DFT results

TiNi [R-3m] by RPA@r2SCAN → formation enthalpy 0.0 eV per atom; vs experimental value: TiNi (phase not stated): formation enthalpy = -66.53 kJ/mol (298 K)
CO2-III [Cmce] by SCAN+rVV10 → formation enthalpy -1.4 eV per atom
Sn₃Ge₂Si [P3m1, no. 156] by PET-OMAD-S (machine-learned potential) → formation enthalpy 0.1 eV per atom
TiSn3S5Te3 [P3m1] by rev-vdW-DF2 → formation enthalpy -0.5 eV per atom